First-principles data

ordered Sn0.25Ge0.75O, two-dimensional crystal | PBEsol (remark: doubtful: the cell and its end members may not have kept one structure) | mixing energy relative to isostructural SnO and GeO sheets: 0.764 meV per atom